Calculated properties

amorphous In-Ga-Zn oxide (In:Ga:Zn = 1:2:1), O atom (neighbours Ga at 1.95 Å (which has 4 O), Ga at 1.95 Å (4 O), In at 2.25 Å (5 O), Zn at 2.32 Å (4 O); 1.58 Å from the defect) at an O vacancy (charge +2; the missing O was bonded to 1 In, 1 Ga and 1 Zn; nearest metals Ga at 1.9 Å, Zn at 2.1 Å, In at 3.0 Å, In at 3.1 Å and In at 3.4 Å) by LAK with a full core hole on r²SCAN geometries (remark: such values missed their lab check; a learned potential made the glass; the structure isn't a minimum in HSE06; includes a lasting rearrangement of the glass) => oxygen K-edge absorption threshold shift ΔE relative to the same atom in the absence of the defect 0.27 eV, centre-of-gravity shift of the O K-edge absorption spectrum with respect to the same atom in the defect-free cell -0.37 eV
amorphous In-Zn oxide (In:Zn = 2:1), O atom (bonded to 3 In; 3.54 Å from the defect) at interstitial H (charge +1; as a hydroxyl; nearest metals In at 2.6 Å, In at 2.6 Å, In at 2.9 Å, In at 3.4 Å and In at 3.5 Å) by LAK on r²SCAN geometries (remark: such values missed their lab check; a learned potential made the glass) => ¹⁷O NMR quadrupolar coupling parameter C_Q -2.79 MHz